Computed values

clean W(110), (diisopropylamino)silane adsorbed on a full inhibitor layer of (dimethylamino)trimethylsilane (bound by SiMe3(NMe2) → SiC5H14N* + ½ H2; 2.0 per nm²), less one molecule per cell,, supercell area 1.48 nm², p_gas = 10 Pa; transition-state theory on optB88-vdW//r2SCAN+rVV10 (remark: not checked against measurements; with estimated vibrations); log10 θeq of the intact molecule at 250 °C, neglecting reactions 0.0